Calculated properties

According to HSE, SrSO4 (I41/amd, tetragonal) has a magnetization M of 0.00 μB per atom.
According to r²SCAN, Zr3CdC2Te (P3m1) has a magnetization M of 0.00 μB per atom.